Computed values

r2SCAN+D3(BJ)-ATM gives Ca₂Zr₃O₈ [C2/m] (remark: doubtful) a hole mass (harmonic mean over directions) of 2.017 m_e.
PBEsol gives Li₂SnGeS₄ [Cm] (remark: doubtful) a hole mass (harmonic mean over directions) of 0.789 m_e.
r2SCAN predicts that K₂TiF₄Cl₂ [C2/m] (remark: doubtful) has a hole mass (harmonic mean over directions) of 5.500 m_e.
PBEsol predicts that K₂CdGeCl₆ [R3] has a hole mass (harmonic mean over directions) of 0.747 m_e, a shear modulus (Hill average) of 7.65 GPa, a Young's modulus (Hill average) of 21.17 GPa, an elastic constant C11 of 48.87 GPa and an elastic constant C12 of 31.41 GPa.
LDA predicts that Ca₂BiNbO₆ [C2/m] has a hole mass (harmonic mean over directions) of 0.550 m_e.
PBEsol predicts that Ca₂Zn₂S₃Se [Pm] has a hole mass (harmonic mean over directions) of 0.539 m_e, a shear modulus (Hill average) of 14.77 GPa, a Young's modulus (Hill average) of 40.51 GPa, a Poisson's ratio (Hill average) of 0.372 and a longitudinal speed of sound in a polycrystal of 4.642 km/s.
r2SCAN+rVV10 gives LaAlTa₂O₈ [Cmmm] a hole mass (harmonic mean over directions) of 2.794 m_e.
PBEsol predicts that Li2PbSe3 [Imm2] (remark: doubtful: two programs disagree under PBEsol) has a hole mass (harmonic mean over directions) of 0.363 m_e.
rVV10 predicts that CaMnBrCl₅ [P1] has a hole mass (harmonic mean over directions) of 1.731 m_e, a shear modulus (Hill average) of 5.68 GPa, a Young's modulus (Hill average) of 15.23 GPa, a highest zone-centre vibration of the computed cell of 324.6 cm⁻¹, a largest spin moment on one atom of 2.819 μB and an energy of mixing from CaMnCl6 and CaMnBr6 in the C2 structure of -2.050 meV/atom.
PBEsol predicts that CsKCaH4 [I4mm] has a hole mass (harmonic mean over directions) of 1.097 m_e, a shear modulus (Hill average) of 11.88 GPa, a Young's modulus (Hill average) of 29.26 GPa, an elastic constant C11 of 41.86 GPa and an elastic constant C12 of 8.04 GPa.
mBEEF predicts that Al₄BiAsSb₂ [R3m] has a hole mass (harmonic mean over directions) of 0.169 m_e.
r2SCAN predicts that Pb₃ZnSe₄ [P4/mmm] (remark: doubtful: the gap is so narrow that the bands may be inverted) has a hole mass (harmonic mean over directions) of 0.133 m_e.
r2SCAN gives In₂Ga₃P₂As₃ [R3m] a hole mass (harmonic mean over directions) of 0.154 m_e.
TASK predicts that MgBe₂Zn₂S₅ [R3m] has a hole mass (harmonic mean over directions) of 0.611 m_e.
r2SCAN+D3(BJ)-ATM gives Rb2TeCl6 [I4/m] (remark: doubtful) a hole mass (harmonic mean over directions) of 2.014 m_e.
r2SCAN+rVV10+SOC gives MgSc₂Te₄ [R-3m] a hole mass (harmonic mean over directions) of 0.394 m_e.